Simulation summary

compound, case, method, remark, result
amorphous TiO2 with 4.1 OH per nm², "reaction Ru(tmm)(CO)3 → Ru(tmm)(CO)2* + CO (Ru(tmm)(CO)3 = tricarbonyl(trimethylenemethane)ruthenium) at a full inhibitor layer of pyridine (bound by pyridine + H* → C5H6N*; 1.4 per nm²), 1.46 nm² cell", rev-vdW-DF2//r²SCAN+rVV10, not checked against measurements; one patch of a glass that a learned potential made; the reference layer relaxed to a lower form; the separated products may be too high, net reaction energy with reactants and products at infinite separation 0.76 eV
aqueous cleavage of the Si-O bond of Si(OH)2F-OSi(OH)3 (a cluster model of SiO2) by water (helped by NH4⁺), "3 additional explicit H₂O, etchant at 1 mol L⁻¹, associative reaction path", LC-ωPBE-D3(BJ)/SMD//B3LYP-D4, this method missed its lab check; the change with temperature is unreliable, base-10 logarithm of the per-bond Eyring rate in s⁻¹ at 80 °C and an etchant concentration of 1 mol L⁻¹ 2.3